Calculated properties

LiHg3 [P63/mmc], neutral Hg vacancy, 24-atom cell, Hg-rich by DFT (r2SCAN) -> formation energy E_f 0.44 eV
ruthenium ditelluride [Pa3̄], neutral Li in an interstitial position, 24-atom supercell, Te-rich conditions by MACE-MPA-0 (machine-learned potential) -> formation energy E_f 1.26 eV
ordered Zr₀.₂₅Ti₀.₇₅O₂ [Pm], neutral O monovacancy (site 7 of 8), relative to the pure elements, supercell of 24 atoms by PW91 (remark: doubtful: it includes the strain energy of another functional's geometry) -> formation energy E_f 5.89 eV
Bi₃Te₂Se [P3m1], neutral Se antisite on the Te site (site 4 of 4), relative to the pure elements, supercell of 36 atoms by PET-OMAD-S+D3(BJ) (machine-learned potential) -> formation energy E_f -0.26 eV